DFT results

formula & symmetry & case & method & remark & result \\
\hline
SiO$_2$-covered Si(001) & - & O atom (bonded to 1 C at 1.42 Å and 1 Si at 1.61 Å with an angle of 121°; bonded to the added C; 3.9 Å into the amorphous SiO2 from the interface) at an O dangling bond (backed by one Si) with added CH3 (charge 0; 4.8 Å into the amorphous SiO2 from the interface) in a stack & PBEsol ΔSCF on HSE06 geometries & atoms' shifts narrowly missed their lab check; one small model of the interface & O 1s chemical shift from the average binding energy in the bulk-like region of the amorphous SiO$_2$ in the absence of the defect -0.26 eV; initial-state O 1s CLS vs. the mean line of the defect-free a-SiO$_2$ interior -0.22 eV; ΔBE(O 1s), final-state component, w.r.t. avg. BE inside defect-free a-SiO$_2$ -0.04 eV \\
Ir_i in amorphous Ta$_3$N$_5$ & - & charge +1, Fermi level at mid-gap, mean over cells' lowest sites & PBEsol on r2SCAN geometries & not checked against measurements; a learned potential made the glass & solution energy with bulk iridium as the reference state 0.01 eV; insertion energy relative to an isolated Ir atom -8.37 eV \\
θ-Al$_2$O$_3$ & - & substitutional Mg on the Al site (Mg$_\text{Al}$), charge 0, spin 1/2, on the Al site with 6 O at a mean 1.93 Å, about C1 symmetry, nucleus: O with 3 Al at 1.76 to 1.90 Å, 2.94 Å from the atom with the most spin & PBEsol on HSE06 geometries & HSE06, which gave the structure, may spread the hole too far & ¹⁷O isotropic hyperfine coupling constant -4.63 MHz; ¹⁷O anisotropic HFCC A$_{aniso}$ (A∥ = A$_{iso}$ + 2A_aniso) -8.45 MHz; quadrupolar coupling constant χ of oxygen-17 1.95 MHz; local spin population from Voronoi analysis 0.053 electrons \\
cubic InP & No. 216 & O_P at the In core of the perfect 60° dislocation, Burgers vector 1/2⟨110⟩, line along ⟨110⟩, glide plane (111), core structure: glide set, with a 5/7 ring and a single period, one defect per 16.7 Å of line & r2SCAN & not checked against measurements; includes the potential of a charged line, which depends on the cell & +1/0 charge-state transition energy at the dislocation core, referenced to the bulk valence band edge 0.52 eV; 0/-1 charge-state transition energy at the dislocation core, referenced to the bulk valence band edge 0.70 eV \\
a-InGaZnO (In:Ga:Zn = 3:1:1) & - & O atom (bonded to 1 In and 2 Ga; 3.72 Å from the defect) at interstitial H (charge -1; as a hydroxyl; nearest metals Zn at 2.3 Å, In at 2.5 Å, Zn at 2.5 Å, In at 2.7 Å and In at 3.0 Å) & LAK on r2SCAN geometries & such values missed their lab check; a learned potential made the glass; metals trap two of the electrons, and in HSE06 such forms are almost never as stable as charge +1 & oxygen-17 quadrupolar coupling C_Q 4.66 MHz \\
clean (10-10) facet of AlN & - & ordered monolayer of the phosphonic acid C18H39O3P (R-PO(OH)2 → RPO3H* + H*, R = octadecyl, H* on a surface anion) & BEEF-vdW on rev-vdW-DF2 geometries & this kind of calculation missed its lab check; at one density or more, protons moved, so the layer isn't quite the equation's product; at one density or more, the molecules pull a cation off the surface, and may etch it & most stable coverage by energy per molecule (among 2.59, 3.24 and 4.32) 2.59 molecules/nm² \\
bare rutile SnO$_2$(110) & - & ordered monolayer of the carboxylic acid C7H6O2 (R-COOH → RCOO* + H*, R = phenyl, H* on a surface anion), 4.66 molecules per nm², 2 per cell & rev-vdW-DF2 & this kind of calculation missed its lab check; sensitive to the slab's thickness; such tilts were far too large & average angle between the molecular tails and the surface normal 32.5 degrees \\
Mg_6 on hydroxylated m-HfO$_2$(-111) (2.3 terminal and 2.3 bridging OH groups per nm²) & - & unreacted with the surface & rev-vdW-DF2 & the same calculation in r2SCAN+rVV10 missed its lab check; the flat form isn't level & heaped or upright form energy, taken relative to the flat-lying form -0.27 eV \\